Calculated properties

formula & space group & case & method & remark & work function [eV] & experimental value \\
\hline
TaMoN$_2$ & P$\bar{3}$m1 & (10$\bar{1}$0) facet, 9.9 Å slab & PBE & - & 4.28 & - \\
GaSb & I-4m2 & (100) surface, 16.6 Å film & RPBE+D3 & - & 4.02 & GaSb (F-43m): work function = 4 eV (single crystal, (100) face, p-type) \\
NbWS4 & - & sheet & PBE & - & 5.84 & - \\
WCoAl & P3112 & (0001) surface, 10.7 Å film & LDA & - & 4.77 & - \\
Mn$_2$Fe$_2$Co & Cm & (010) facet, 4.8 Å slab & r2SCAN & doubtful & 4.04 & - \\
CoNiGeSi & - & slab cut parallel to the (001) plane, thickness ≈ 9 Å, indices referred to the ordered cell, Ir substituted for the outermost Co & PBE & - & 4.55 & - \\
NiCoPd & P3m1 & (11$\bar{2}$0) facet, 6.6 Å slab & PBE & - & 4.53 & - \\
ordered NiSi$_{0.5}$Ge$_{0.5}$ & Pmc2$_1$ & (110) facet, 8.7 Å slab & rev-vdW-DF2 & - & 4.83 & - \\
Nb$_2$CN & R$\bar{3}$m & (11$\bar{2}$0) facet, 9.4 Å slab & PBE & - & 3.70 & - \\
Si$_2$CGe & P3m1 & (11$\bar{2}$0) facet, 5.2 Å slab & PBE & - & 4.94 & - \\
TiSi2 & - & (010) film, about 10 Å thick, with Ge for the outermost Si & PBE & - & 4.57 & - \\
CrB-type strontium monosilicide & Cmcm & (001) facet, 12.2 Å slab & PBEsol & - & 2.91 & - \\